We ran DFT (PBEsol) on LaRhPF [P4/nmm, tetragonal] and found that its lowest q = 0 optical phonon frequency ν_opt (minus sign if imaginary) is 92.04 cm^-1.

When a neutral Zn monovacancy (VZn) in SnZnSeTe [Cm, monoclinic] (36-atom supercell) is calculated with r2SCANh, the calculated largest energy gap near the Fermi level is 1.127 eV and the calculated HOMO-LUMO gap is 1.127 eV.

When the (110) surface of Sc2PdCuAl4 [Amm2] (8.8 Å film) is calculated with rev-vdW-DF2, the work function φ is 4.37 eV.

When the (110) surface of CrRh [P4/mmm] (11.1 Å film) is calculated with v2-sregTM, the magnetic moment is 1.45 Bohr magnetons per atom.

We ran vdW-DF-C09 on a neutral Cs monovacancy (VCs) in Cs2ZrCl4Br2 [C2/m, monoclinic] (36-atom supercell) and found that its M_tot per cell is 0.907 μB and its maximum atom-resolved spin moment is 0.100 μB.

When MoPb3O8 [Immm, orthorhombic] is calculated with HSE06 hybrid DFT (remark: doubtful: it includes the strain energy of another functional's geometry), the formation energy referenced to the P42/mnm phases of PbO2 and MoO2 is -17.44 meV per atom.

We ran HSE06 hybrid DFT on CsTaP2O8 [C2/m, monoclinic] and found that its calculated largest energy gap near the Fermi level is 5.114 eV and its calculated HOMO-LUMO gap is 5.114 eV.

We ran r2SCAN meta-GGA on a (010)-oriented surface of CsVCl6 [C2/m, monoclinic] (slab thickness = 17.2 Å) and found that its E_vac − E_VBM is 7.41 eV.

When As substituting for O (site 1 of 2) in Cu4O3 [I41/amd] (1 in 12) is calculated with PBEsol+DMFT, the largest screened d-shell local moment in the paramagnetic phase is 0.777 μB and the largest instantaneous d-shell moment m_inst is 0.946 μB.

We ran v2-sregTM on the (10-10) surface of YbCuBi [P63mc] (15.9 Å film) and found that its DOS near EF (about ±0.2 eV) is 0.189 states/eV per atom.

We ran SG4 on K2AlF6 [P-3m1, trigonal] (remark: doubtful: it includes the strain energy of another functional's geometry) and found that its ΔEf is -2.76 eV atom⁻¹.

When Ga substituting for Sn in SnSi5C6 [P-4m2] (1 in 4) is calculated with HSE06 hybrid DFT (remark: doubtful: it includes the strain energy of another functional's geometry), the ΔE_sub is -0.50 eV.

When the (11-20) surface of Zr4SnC2Se [P-6m2] (6.8 Å film) is calculated with PET-MAD-S 1.6 (machine-learned potential), the surface energy σ is 2.10 J m⁻².

We ran r2SCAN meta-GGA on a neutral Ge antisite on the Sn site (GeSn) in SnSi3CGe3 [Pmm2, orthorhombic] (vs. pure elements, 32 atoms/cell) and found that its E_form is -0.58 eV.

We ran DFT (PBEsol) on a neutral Mg monovacancy (VMg) in MgZr2Rh [P4mm, tetragonal] (32-atom supercell) and found that its DOS near EF (about ±0.4 eV) is 0.643 states/eV per atom.

When a (110)-oriented surface of Hf2RuRh [Fm-3m, cubic] (slab thickness = 9.1 Å) is calculated with HSE06 hybrid DFT, the work function φ is 4.37 eV.